Simulation summary

r²SCAN run on hexagonal Zr6CoSi2 (zirconium cobalt silicide) (space group P-62m) finished: mean Bader charge (Zr) = 1.01 e, mean Bader charge (Co) = -2.12 e, mean Bader charge (Si) = -1.97 e
r²SCAN run on tetragonal intermetallic Hf2AuAl (space group P4/mmm) finished: absorption of a small sphere in water (400 to 700 nm) = 18 μm²/μm³, absorption of a small sphere in water (700 to 1350 nm) = 5.2 μm²/μm³
r²SCAN run on tetragonal intermetallic Ti9Zn2Al (space group P4/mmm) finished: interband ε2 (0.5 eV) = 76, interband ε2 (0.75 eV) = 64, interband ε2 (1 eV) = 50, interband ε2 (1.25 eV) = 38, interband ε2 (1.5 eV) = 29, interband ε2 (2 eV) = 20
r²SCAN run on tetragonal intermetallic Mg5AgIn (space group P4/mmm) finished: shear modulus = 24.0 GPa, Young's modulus = 61.1 GPa, Poisson ratio = 0.28, density = 3.64 g/cm³, hydrostatic bulk modulus = 45.5 GPa, universal anisotropy index = 0.32
r2SCAN+rVV10 run on monoclinic Cs2S7Sb4 (space group P21/c), 121Sb nuclear gamma resonance (NGR) spectrum finished: mean isomer shift against InSb = -3.78 mm/s
r²SCAN run on tetragonal Ni9SnSb2 (nickel tin antimonide) (space group P4/mmm), 119Sn nuclear gamma resonance (NGR) spectrum finished: isomer shift against CaSnO3 or SnO2 (Sn) = 1.38 mm/s, quadrupole splitting (Sn) = 0.03 mm/s, field gradient Vzz (Sn) = -0.31 ×10²¹ V/m², field gradient's asymmetry (Sn) = 0.00
r²SCAN run on cubic NaLi2Sb (sodium lithium antimonide) (space group Fm-3m) finished: gap slope with pressure = 18.0 meV/GPa, calculated gap slope with log volume = -0.56 eV, calculated least direct gap slope with log volume = -5.90 eV, hydrostatic bulk modulus = 30.9 GPa
r²SCAN run on Sr2ZnAl3 (space group Pmm2) finished: mean Bader charge (Sr) = 1.33 e, mean Bader charge (Zn) = -1.07 e, mean Bader charge (Al) = -0.53 e
r2SCAN+rVV10 run on orthorhombic intermetallic CaRhBi3 (space group Amm2) finished: plasma frequency = 3.92 eV, rms Fermi velocity = 5.69 ×10⁵ m/s, resistivity times mean free path = 19.4 ×10⁻¹⁶ Ω m², lowest plasma frequency = 3.58 eV, highest plasma frequency = 4.52 eV, resistivity times mean free path along best axis = 15.0 ×10⁻¹⁶ Ω m²
r2SCAN+U shifted to the HSE06 gap run on monoclinic Sr2CrUO6 (strontium chromium uranium oxide) (space group P21/c) finished: onset of direct absorption at 1 per μm = 4.48 eV, calculated onset above band gap = 0.65 eV, onset of direct absorption at 10 per μm = 4.75 eV, direct absorption at 589 nm = 0.00 per μm, efficiency of an ideal solar cell 0.5 μm thick by direct absorption = 0.0 %
r2SCAN+rVV10 run on orthorhombic Pb2SnS4 (lead tin sulfide) (space group Cmmm) finished: electron density of states mass = 0.51 m_e, effective density of conduction states at 300 K = 9.1e+18 per cm³, distance to the next conduction band = 1.17 eV, hole mass = 0.36 m_e, hole density of states mass = 0.42 m_e, effective density of valence states at 300 K = 6.8e+18 per cm³
r2SCAN+rVV10 run on orthorhombic ThSe2 (thorium selenide) (space group Pnma) finished: energy above hull = 0.0 meV/atom, cohesive energy = 5.96 eV/atom, density = 8.48 g/cm³, formation energy with spin-orbit coupling = -2.032 eV/atom [experiment: density = 8.5 g/cm³ (orthorhombic, 298 K)]
HSE run on Cs3CeY3Se8 (space group R-3m) finished: calculated band gap = 2.0 eV
r2SCAN+rVV10 shifted to the HSE06 gap run on rhombohedral K4CdCl6 (potassium cadmium chloride) (space group R-3c) finished: onset of direct absorption at 1 per μm = 5.85 eV, calculated onset above band gap = 0.32 eV, onset of direct absorption at 10 per μm = 6.24 eV, direct absorption at 589 nm = 0.00 per μm, efficiency of an ideal solar cell 0.5 μm thick by direct absorption = 0.0 %
r²SCAN run on monoclinic Ac2NpPuN6 (actinium neptunium plutonium nitride) (space group P21/c), 237Np nuclear gamma resonance (NGR) spectrum finished: isomer shift against NpAl2 (Np) = -51 mm/s
r²SCAN run on monoclinic KNaRe2O8 (potassium sodium rhenium oxide) (space group C2/m) finished: calculated least direct gap with spin-orbit coupling = 4.74 eV